DFT results

[r2SCAN with spin-orbit coupling] CuAlTe2 (space group I-42d): overall uniaxial spin fraction at the valence band maximum in r²SCAN = 50 %, r²SCAN spin-splitting energy ΔE at the CBM = 0.000 meV, linear spin-splitting coefficient at the conduction band minimum (r2SCAN) = 0.03 eV Å, Rashba contribution to the spin texture at the conduction band edge (r2SCAN) = 0.00 %, valley splitting energy at the top of the valence band with the r2SCAN meta-GGA = 0.000 meV